Computed values

1. CoPtCu2(110) surface (P4mm), thickness t = 5.6 Å: EAM (force field) surface formation energy 2.11 J m-2
2. ScRu2Ga2(100) surface (P4/mbm), thickness t = 7.0 Å: MACE-MPA-0 (machine-learned potential) surface formation energy 1.84 J m-2
3. Co3Ni(11-20) surface (R-3m), thickness t = 6.1 Å: r2SCAN meta-GGA surface formation energy 2.56 J m-2
4. CaTiN2 (Pmmn), (100) surface, 5.4 Å film: r2SCAN+rVV10 surface formation energy 1.62 J m-2
5. Hf2CN4(10-11) surface (P-3m1), thickness t = 11.3 Å: SevenNet-0 (machine-learned potential) surface formation energy 0.83 J m-2
6. In3Al2N2P3(100) surface (Imm2), thickness t = 7.5 Å: r2SCAN+D3(BJ) surface formation energy 1.00 J m-2
7. iron tetraboride (FeB4) (P63/mmc), (10-10) surface plane, thickness t = 4.9 Å: PET-OMat-S (machine-learned potential) surface formation energy 1.90 J m-2
8. Au2Ga2Sn(0001) surface (P63/mmc), thickness t = 6.4 Å: HISS (remark: doubtful: it includes the strain energy of another functional's geometry) surface formation energy 0.85 J m-2
9. delafossite copper(I) gallium oxide(10-10) surface (R-3m), thickness t = 6.9 Å: HISS+SOC (remark: doubtful: it includes the strain energy of another functional's geometry) surface formation energy 2.47 J m-2
10. La4In3(11-20) surface (R-3), thickness t = 14.6 Å: HSE06 hybrid DFT (remark: doubtful: it includes the strain energy of another functional's geometry) surface formation energy 0.75 J m-2
11. IrIn(100) surface (C2/m), thickness t = 12.0 Å: HSE03 (remark: doubtful: it includes the strain energy of another functional's geometry) surface formation energy 1.59 J m-2
12. CaPuO4 (R-3m), (11-20) surface, 3.8 Å film: r2SCAN meta-GGA (remark: doubtful: it includes the strain energy of another functional's geometry) surface formation energy 0.73 J m-2